trigonal CsZn3I7 in #156 | r2SCAN+rVV10 | B0: 15 GPa
tetragonal Na5In2Ga3O10 in #82 | r2SCAN+rVV10 | B0: 61 GPa